Computed values

DFT-LDA predicts that KCuMnCl₆ (P312, #149) (remark: doubtful: it includes the strain energy of another functional's geometry) has an E_form of -1.1 eV/atom.

PET-MAD-S 1.6 (machine-learned potential) gives Ge₄SSeTe₂ (R3m, #160) (ordered R3m structure with 10% unlike-atom pairs) an E_form of -0.1 eV/atom.